Calculated properties

According to SCAN+rVV10, MgBeCd$_4$Se$_6$ [P3m1] has a hole mass (harmonic mean over directions) of 0.331 m_e.

According to DFT-r2SCAN, MgLi$_5$ [P-62m] has a volume of 20.3 Å³/atom.

According to SOGGA11-X, ordered Y$_3$Sc$_{0.5}$Al$_{0.5}$N$_4$ [P2/m] has a calculated band gap of 2.88 eV.

According to DFT-PBEsol, Co$_2$AlGa$_2$ [P-3m1] has a bulk modulus of 154 GPa.